Computed values

When the (11-20) face of KO3Br [R3m] (8.9 Å slab) is calculated with GGA-PBEsol, the surface energy is 0.2 J/m².